monoclinic La2N2Se (C2/c, #15), hole carriers / HSE06 + spin-orbit coupling / S at carrier concentration 1e+18 cm⁻³ and T = 900 K 708 uV/K / S at carrier concentration 1e+19 cm⁻³ and T = 900 K 519 uV/K / S at carrier concentration 1e+20 cm⁻³ and T = 900 K 322 uV/K / S at carrier concentration 1e+21 cm⁻³ and T = 900 K 137 uV/K